Simulation summary

* zinc-blende InP (F-43m), Ca on In's site, charge -1, no free-carrier scattering: PBEsol (partly with r²SCAN force constants) + T-matrix and Boltzmann transport (remark: the same calculation in r2SCAN missed its lab check on dopants that give free carriers; the defect's scattering is probably a little low) lattice thermal conductivity at 300 K (1e17 defects/cm³) 50.7 W/(m K), lattice thermal conductivity at 300 K (1e18 defects/cm³) 47.4 W/(m K), lattice thermal conductivity at 300 K (1e19 defects/cm³) 34.2 W/(m K), lattice thermal conductivity at 300 K (1e20 defects/cm³) 17.8 W/(m K), lattice thermal conductivity at 300 K (1e21 defects/cm³) 7.22 W/(m K)